## Pb$_5$S$_4$Se(010) slab [Immm], 8.9 Å thick layer
revTPSS results
remark: doubtful: it includes the strain energy of another functional's geometry
surface energy: 0.3 J/m2

## rocksalt HfN(001) slab, 9.1 Å thick layer
rev-vdW-DF2 results
work function: 2.8 eV
expt.: HfN (Fm-3m): work function 3.7 eV

## WNa$_2$O$_4$ [Fd$\bar{3}$m], substitutional Mo on the W site, 1-in-4 replacement
HSE06@PBE results
calculated widest gap near the Fermi level: 6.317 eV
calculated gap between filled and empty levels: 6.317 eV

## AlGa$_2$Li$_3$O$_6$(010) slab [C2/m], 13.0 Å thick layer
DFT-PBE results
ionization potential: 5.7 eV

## Pb$_2$Mo [P6$_4$22]
EAM (force field) results
elastic constant C11: 139.2 GPa
elastic constant C12: 85.46 GPa
elastic constant C13: 59.49 GPa
elastic constant C33: 141.6 GPa
elastic constant C44: -37.14 GPa

## YN, (001)-oriented slab, thickness ~7 Å, In replacing the outermost Y atoms
DFT-r2SCAN results
remark: doubtful
density of states within about 0.2 eV of the Fermi level: 0.169 states/eV per atom

## Sr2MnO4 [I4/mmm], (001) surface, 6.3 Å film
DFT-PBE results
remark: not the ground state; doubtful
work function: 3.4 eV

## Zr3TiTe4P2, sheet
PET-OMAD-S (machine-learned potential) results
energy of mixing from Ti2Te2P and Zr2Te2P as such sheets: 10.93 meV/atom

## Mg3ZnS4 [Cmmm], neutral Zn vacancy, 32-atom cell
DFT-PBE results
calculated widest gap near the Fermi level: 1.911 eV
calculated gap between filled and empty levels: 0.000 eV

## Al$_5$GaN$_6$ [P31m], substitutional Si on the N site (site 2 of 3), 1-in-18 replacement
WC results
calculated widest gap near the Fermi level: 1.449 eV
calculated gap between filled and empty levels: 0.000 eV

## CuAl7 [P2/m], neutral Cu-on-Al antisite (site 5 of 5), 32-atom cell, Cu-rich
DFT-r2SCAN results
formation energy: -0.3 eV

## KAgSiO3 [C2/c], (001) surface, 10.0 Å film
DFT-PBEsol results
ionization potential: 4.0 eV

## Ni2B [I4/mcm], neutral B vacancy, 24-atom cell
DFT-PBE results
density of states within about 0.4 eV of the Fermi level: 0.747 states/eV per atom

## Al$_4$CuRh(100) slab [I422], 9.0 Å thick layer
DFT-PBE results
mean distance to the nearest neighbour: 2.496 Å
distance between the film's outermost nuclei: 7.638 Å
shortest distance between two atoms: 2.455 Å

## Sn$_2$Ge$_2$Se$_3$Te [Pm], two-dimensional crystal, 1L
PBE0@PBE results
calculated smallest direct gap: 1.495 eV

## zincblende SnC
HSE06@PBE results
calculated band gap: 1.5 eV